Calculated properties

Compound  Symmetry  Theory  Result
RbAmGeS4  P21  r2SCAN+rVV10  electron effective mass along a direction 10° from [101] 10 m_0; effective electron mass in the b direction 12 m_0; electron effective mass along a direction 7° from [10−1] 17 m_0
RbPbMnCl5  C2/c  r2SCAN+U+rVV10  electron effective mass along a direction 6° from [101] 2.1 m_0; effective electron mass in the b direction 2.4 m_0; [10−1]-direction electron mass 2.6 m_0
Zr2Pt2GaSb  I-42d  r2SCAN meta-GGA  in-plane (ab) electron effective mass 1.1 m_0; electron effective mass along the c axis 1.0 m_0
KBa2MnCl8  P-1  r2SCAN+U+rVV10  electron effective mass along a direction 18° from [1−1−1] 14 m_0; electron effective mass along a direction 10° from [11−1] 20 m_0; electron effective mass along a direction 13° from [101] 34 m_0
WMo3Te6Se2  P-6m2  r2SCAN+rVV10  in-plane (ab) electron effective mass 0.31 m_0
K3Sr2RhO6  C2/m  r2SCAN meta-GGA  me*[100] 3.5 m_0; effective electron mass in the b direction 31 m_0
ScAm2NbO6  P21/c  r2SCAN meta-GGA  electron mass in a direction 24° away from the perpendicular to the b–c plane 1.7 m_0; effective electron mass m*e (⊥ to that direction) 1.0 m_0
C18H16CdN14O2  P-1  r2SCAN+rVV10  electron effective mass along a direction 9° from [011] 1.9 m_0; electron effective mass along a direction 12° from [100] 18 m_0; electron effective mass along a direction 19° from [01−1] 36 m_0
Li5V2N5  C2/m  r2SCAN meta-GGA  effective electron mass in the b direction 0.66 m_0; electron effective mass along the c axis 1.6 m_0; electron effective mass m* parallel to the reciprocal axis a* 16 m_0
SrCaCdAs2  Cmc21  r2SCAN+rVV10  electron effective mass along the c axis 0.16 m_0; me*[100] 0.19 m_0; effective electron mass in the b direction 0.20 m_0
LiIrF5  C2/c  r2SCAN meta-GGA  [101]-direction electron mass 14 m_0; effective electron mass in the b direction 24 m_0
Cu2IBr3  Pm  r2SCAN+rVV10  effective electron mass in the b direction 3.5 m_0; me*[100] 3.8 m_0